Formula  Case  Method  Remark  Energy per atom relative to the bulk metal [eV]  Binding energy per atom against free atoms (positive if bound) [eV]
Al3 cluster adsorbed on the clean (-111) surface of monoclinic HfO2  lowest total energy among the structures sampled, no cluster-surface reaction  PBEsol  the same calculation in r2SCAN+rVV10 missed its lab check  1.07  2.74